Pt$_8$NiFe in P2/m was studied in PET-OMat-S (machine-learned potential), where its bulk modulus equals 210 GPa.
Within MACE-MPA-0 (machine-learned potential), AlNi$_6$Hf in P$\bar{6}$m2 is found to have a bulk modulus of 167 GPa.